Within SevenNet-0 (machine-learned potential), rhombohedral Tl3AsS3 (space group R3m, no. 160) (biaxially strained by +0.8% in the (0001) plane) (remark: doubtful: it relaxed to a cell whose proportions differ from the given one's by over 8%) is found to have a strain energy per atom of 0.072 meV per atom and an average in-plane stress (tensile positive) of 0.056 GPa.
Within PET-OMAD-S (machine-learned potential), triclinic Ba4SnGe3O12 (space group P1, no. 1) (biaxially strained by +2% in the (001) plane, cell otherwise fixed) is found to have a strain energy per atom of 5.342 meV per atom and an average in-plane stress (tensile positive) of 2.349 GPa.
Within MACE-MPA-0 (machine-learned potential), tetragonal Ir5CoAl4 (space group P4/mmm, no. 123) (biaxially strained by -0.5% in the (001) plane) is found to have a strain energy per atom of 0.518 meV per atom and an average in-plane stress (tensile positive) of -1.257 GPa.
orthorhombic Ta3Cr5 (space group Cmmm, no. 65) (-1.5% uniaxial strain parallel to [010]) was studied in PET-OMAD-S (machine-learned potential), where its strain energy per atom equals 1.438 meV per atom and its σ (uniaxial, tension positive) equals -2.305 GPa.